{"compound": "Si(111) with one F bonded to every outermost Si atom", "system": "etch step (*Si)2SiF2 + H(g) → (*Si)SiHF2 + *Si• (H• breaking the Si-Si back bond; once the site has reacted with 1 F2), simulation cell with a 1.15 nm² cross-section parallel to the surface", "method": "HSE06-D3(BJ)//r2SCAN+rVV10 with a ωB97M-V cluster correction", "remark": "not checked against measurements; an adsorbed atom starts beneath the surface", "energy of reaction, separated reactants to product [eV]": -1.50}
{"compound": "clean TiN(100)", "system": "reaction Mo(cht)(CO)3 → C10H7MoO3* + H* (by C-H scission, on the surface's metal atoms; Mo(cht)(CO)3 = tricarbonyl(cycloheptatriene)molybdenum) at a full inhibitor layer of butylphosphonic acid (bound by BuPO3H2 → PC4H10O3* + ½ H2; 5.6 per nm²), cell footprint 1.78 nm²", "method": "rev-vdW-DF2//r2SCAN+rVV10", "remark": "not checked against measurements; a surface atom is drawn up, over an unknown barrier; from a constrained structure, not a true saddle; its electronic state is in doubt", "saddle-point energy relative to the isolated reactants [eV]": 9.75, "activation energy Ea referenced to the adsorbed state [eV]": 10.13, "change in transition-state energy on inhibition, inhibited minus uninhibited, most favourable site on each surface [eV]": 9.91}
{"compound": "amorphous Al2O3 with 7.2 OH per nm²", "system": "reaction SiHCl3 → SiHCl2* + Cl*, 1.11 nm² cell", "method": "optB88-vdW//r2SCAN+rVV10", "remark": "not checked against measurements; a product has no bond to the surface, and might desorb; one patch of a glass that a learned potential made; other bonds change too; the slab has a lower form", "E(adsorbed products) − E(separated reactants) [eV]": -1.06}
{"compound": "Sb atom dissolved interstitially in amorphous Al2O3", "system": "defect charge 0, energetically preferred site of each cell, arithmetic mean over cells", "method": "r²SCAN", "remark": "not checked against measurements; a learned potential made the glass", "formation energy in the Sb-rich limit (bulk Sb reference) [eV]": 3.40, "solution energy relative to a free Sb atom [eV]": 0.86}
{"compound": "wurtzite AlN alloyed with Sc at 16.7% of cation sites, with Sc filling contiguous (0001) planes in turn", "system": "supercell of Al40Sc8N48, σij = 0 for all components", "method": "LDA", "remark": "the same calculation in r2SCAN+rVV10 missed its lab check", "in-plane optical dielectric constant (perpendicular to c)": 4.99, "electronic dielectric constant along [0001]": 5.09}
{"compound": "oxygen interstitial (O_i) in amorphous In-Zn oxide with In:Zn = 1:5", "system": "mean across sites", "method": "HSE06 (relaxed in HSE06)", "remark": "a learned potential made the glass; not checked against measurements, and a related check on crystals missed; the RPA puts such levels lower in energy", "(-2/0) CTL below the CBM [eV]": 0.73}
{"compound": "gas-phase dissociation SiMe2(OtBu) → SiMe2 + OtBu", "method": "r2SCAN-D4//ωB97X-D3(BJ)", "remark": "not checked against measurements", "bond cleavage energy at 0 K [eV]": 3.92}
{"compound": "gas-phase reaction Hf(NMe2)4(NH3) → Hf(NMe2)4 + NH3", "method": "ωB97M-V//PBE0-D3(BJ)", "remark": "not checked against measurements", "BDE_298 [kJ/mol]": 44.2, "reaction Gibbs energy, ΔrG, at T = 298 K and p = 1 bar [kJ/mol]": 0.0, "reaction Gibbs energy, ΔrG, at T = 500 K and p = 1 bar [kJ/mol]": -29, "reaction Gibbs energy, ΔrG, at T = 700 K and p = 1 bar [kJ/mol]": -58}
{"compound": "the gas-phase ion-pair formation e⁻ + Ru(CO)3(OH2) → Ru(CO)2(OH2)⁻ + CO⁺ + e⁻", "method": "PBE0-D3(BJ)//ωB97X-D3(BJ)", "remark": "not checked against measurements", "thermochemical threshold at 0 K [eV]": 14.85}
{"compound": "bare Cu(111)", "system": "reaction HfCp(NMe2)3 → C11H22HfN3* + H* (by C-H scission; HfCp(NMe2)3 = (cyclopentadienyl)tris(dimethylamido)hafnium) at a full inhibitor layer of butanethiol (bound by BuSH → C4H9S* + ½ H2; 6.1 per nm²), less one molecule per cell,, 1.48 nm² cell", "method": "optB88-vdW//r2SCAN+rVV10", "remark": "not checked against measurements; a surface atom is drawn up, over an unknown barrier; an unconfirmed saddle", "saddle-point energy relative to the isolated reactants [eV]": 1.48, "activation energy Ea referenced to the adsorbed state [eV]": 2.48, "change in transition-state energy on inhibition, inhibited minus uninhibited, most favourable site on each surface [eV]": 2.01}
{"compound": "N_O in amorphous In-Ga-Zn-O (In:Ga:Zn = 2:1:1)", "system": "at the oxygen site bound to zinc at 1.99 and 2.02 Å and to indium at 2.15 and 2.17 Å prior to defect formation", "method": "HSE06", "remark": "a learned potential made the glass; not checked against measurements, and a related check on crystals missed; the RPA puts such levels lower in energy; one site in one model", "(-1/+1) CTL below the CBM [eV]": 1.21}
{"compound": "the gas-phase dissociative ionization e⁻ + Zr(OtBu)2 → Zr(OtBu) + OtBu⁺ (rearranged) + 2 e⁻", "method": "r2SCAN-D4//ωB97X-D3(BJ)", "remark": "not checked against measurements", "thermochemical threshold at 0 K [eV]": 10.93}
{"compound": "gaseous TiMeCl", "system": "name: chloro(methyl)titanium", "method": "ωB97M-V//ωB97X-D3(BJ)", "remark": "not checked against measurements", "vertical IP [eV]": 7.60, "adiabatic ionization potential [eV]": 7.36, "vertical electron affinity [eV]": 0.83}
{"compound": "SrNi3Ge2", "space_group": "P63/mmc, no. 194", "system": "monocrystalline with (0001) top facet, current flow along [11-20], zero surface specularity", "method": "r2SCAN + a Boltzmann size-effect model", "remark": "not checked against measurements; its bulk resistivity comes from a calculation that missed its lab check", "ρ_film (5 nm, 295 K) [micro-ohm cm]": 10.4, "ρ_film (10 nm, 295 K) [micro-ohm cm]": 9.41, "ρ_film (20 nm, 295 K) [micro-ohm cm]": 8.93}
{"compound": "Al(CH3)I adsorbed on the Mo (110) facet", "method": "rev-vdW-DF2", "remark": "this method missed its lab check; an adsorbate has partly split; a pose with a barely broken bond is lower; some starts fell apart, so it may be short-lived", "formation energy (reference phases: Al(s), CH4(g), HI(g), H2(g)) [eV]": -2.98}
{"compound": "gas-phase ion-pair formation e⁻ + GeH2MeCl → GeHMeCl⁺ + H⁻ + e⁻", "method": "ωB97M-V//ωB97X-D3(BJ)", "remark": "not checked against measurements", "thermochemical threshold at 0 K [eV]": 10.10}